Computed values

DFT (r2SCAN) run on BaSrCu2S3 [P21/m] finished: volume = 22.2 Å³ per atom